Computed values

Task: estimate the PBE result for Ni9La2Si6 (P6/mmm, hexagonal).
Answer: largest on-site spin moment 0.000 μ_B